Computed values

Q: What does LAK on r2SCAN geometries give for a Ga atom (with a share of the trapped electrons; neighbours O at 1.86, 1.91 and 1.92 Å; nearest metal Ga at 2.49 Å; 1.53 Å from the defect) at an O vacancy (charge 0; the missing O was bonded to 3 Ga; nearest metals Ga at 1.5 Å, Ga at 1.5 Å, Ga at 2.4 Å, Ga at 2.9 Å and Ga at 3.3 Å) in amorphous oxide of Ga and Zn in the atomic ratio 5:1 (remark: such values missed their lab check; a learned potential made the glass)?
A: The quadrupole coupling C_Q of ⁷¹Ga is -20.4 MHz and the field-gradient asymmetry η is 0.23.

Task: estimate the rev-vdW-DF2//r2SCAN+rVV10 result for CO adsorbed on hydroxylated monoclinic ZrO2(001), with 7.5 bridging OH per nm² (coverage 0.93 per nm², intact) (remark: not checked against measurements).
Answer: adsorption energy (negative if bound) -0.34 eV

Q: What does harmonic transition-state theory on rev-vdW-DF2 give for the reaction cyclo[CH2CH2CH2CHCH2CH2CHCH]* → cod* + H* on Ir(100) (cod: 1,5-cyclooctadiene) (remark: this method missed its lab check on barriers)?
A: The log10 of the forward rate constant in s⁻¹ (200 °C) is 9.5, the log10 of the forward rate constant in s⁻¹ (300 °C) is 10.2, the log10 of the forward rate constant in s⁻¹ (400 °C) is 10.7 and the log10 of the backward rate constant in s⁻¹ (300 °C, per site at unit coverages) is 3.9.

Task: estimate the RPBE result for aluminum phosphide (space group #216) (pure shear stress on the (111) plane in the [-1-12] direction).
Answer: true shear stress (at 1.4% shear strain) 0.55 GPa, true shear stress (at 3.5% shear strain) 1.42 GPa, true shear stress (at 7% shear strain) 2.97 GPa, true shear stress (at 10.5% shear strain) 4.62 GPa, true shear stress (at 14% shear strain) 6.34 GPa and true shear stress (at 17.5% shear strain) 8.08 GPa

Q: What does PBEsol give for an isolated Au adatom at the B-type step (triangular microfacet) on Ti(0001)?
A: The distance to the nearest Ti atom (at the step's foot) is 2.67 Å and the magnitude of its Hirshfeld spin moment (at the step's foot) is 0.00 μB.

Task: estimate the HSE06 result for Sc on Hf's site next to interstitial Cu in monoclinic HfO2 (space group P21/c) (charge +1, spin 1/2, about C1 symmetry, nucleus: Hf with 7 O at 2.04 to 2.27 Å, 3.76 Å from the atom with the most spin) (remark: hardly checked against measurements for such a metal; the isotropic part lacks core polarization).
Answer: isotropic ¹⁷⁷Hf hyperfine coupling a 3.00 MHz and axial ¹⁷⁷Hf hyperfine coupling b (A∥ = a + 2b) 0.71 MHz

Task: estimate the HSE06 result for an Al vacancy near the interface of SiO2 on polar Al0.25Ga0.75N surfaces (1.4 Å into the Al0.25Ga0.75N from interface 2 (N-face (000-1) Al0.25Ga0.75N against SiO2), site bonded to 4 N) (remark: one site in one model; the defect moves or rebonds away from this site; includes a wider rearrangement of the stack; not converged with the cell's size; this method missed its lab check).
Answer: transition level above valence band of amorphous SiO2 (+2/+1) 2.14 eV and transition level below conduction band of amorphous SiO2 (+2/+1) 5.33 eV

Q: What does HSE06 give for Ag(Zn) in zinc selenide (most stable configuration of each charge state) (remark: not checked against measurements)?
A: The transition level above the valence band top at a hydrostatic volume change of -1.5% (0/-1) is 0.388 eV, the transition level above the valence band top at a hydrostatic volume change of +1.5% (0/-1) is 0.378 eV, the transition level above the valence band top at -2% biaxial strain in the (001) plane in the most favourable orientation (0/-1) is 0.382 eV, the transition level above the valence band top at +2% biaxial strain in the (001) plane in the most favourable orientation (0/-1) is 0.373 eV, the transition level above the valence band top at -1% strain under uniaxial stress along [110] in the most favourable orientation (0/-1) is 0.374 eV and the transition level above the valence band top at +1% strain under uniaxial stress along [110] in the most favourable orientation (0/-1) is 0.381 eV.

Task: estimate the transition-state theory on rev-vdW-DF2//r2SCAN+rVV10 result for the reaction H2O(g) → OH* + H* (dissociative adsorption) at the two atoms of one dimer (bare Ge and bare Ge) on otherwise Cl-saturated Ge(001)(2×1) (lateral cell area of 2.56 nm²) (remark: r2SCAN+rVV10 missed its lab check on barriers).
Answer: log10 of the rate of crossing the barrier in s⁻¹ (from the gas at 1 Torr, per free site, 300 °C) 0.5, log10 of the rate of crossing the barrier in s⁻¹ (from the gas at 1 Torr, per free site, 400 °C) 0.8, log10 of the rate of crossing the barrier in s⁻¹ (from the gas at 1 Torr, per free site, 500 °C) 0.9, log10 of the rate constant of crossing the barrier in s⁻¹ (from the adsorbed state, 300 °C) 2.6, log10 of the rate constant of crossing the barrier in s⁻¹ (from the adsorbed state, 400 °C) 4.1 and log10 of the rate constant of crossing the barrier in s⁻¹ (from the adsorbed state, 500 °C) 5.3

Q: What does PBEsol on r2SCAN geometries give for the As knock-on in InGaAs2 (zinc blende, CuAu-type order, NN shell 2 Ga + 2 In, N = 144 atoms, 0 K, recoil direction d = [1, -0.03, 0.14] at 47° to the nearest bond, impact parameter 1.8 Å w.r.t. the Ga atom 4.5 Å ahead, one trajectory, E_recoil = 11.9 eV) (remark: not checked against measurements)?
A: The energy stored in the relaxed damage is 4.84 eV.

Task: estimate the r2SCAN on HSE06 geometries result for the (W(Hf) + C(O)) complex in HZO (space group #7) (polar orthorhombic phase, Hf and Zr in alternate (001) planes, charge -1, spin 1/2, on the O site with 1 Hf and 2 Zr at a mean 2.11 Å, about C1 symmetry, nucleus: Zr with 7 O at 2.04 to 2.24 Å, 3.41 Å from the atom with the most spin) (remark: hardly checked against measurements for such a metal; the isotropic part is numerically unsure by about 3 MHz; the isotropic part lacks core polarization; in a test radical the isotropic part was over 25% off the all-electron value).
Answer: isotropic ⁹¹Zr hyperfine coupling a -12.8 MHz

Task: estimate the PBEsol result for the band of the bend of OH bonded to Si (mixed with the Si-O stretch of OH bonded to Si; motion of the slab's own bonds; the highest in wavenumber of 3 such; one mode per cell) at the reacting site before the step O-H* + O-MoOCl3* → (O)2MoOCl2* + HCl (earlier: MoOCl4 binds at O-H and loses Cl as HCl) on amorphous SiO2 with 4.1 OH per nm² (1.5 nm² cell) (remark: not checked against measurements; one small patch, and a learned potential made the glass; rough, from few k-points).
Answer: infrared intensity (per cell, summed over both in-plane directions) 460 km/mol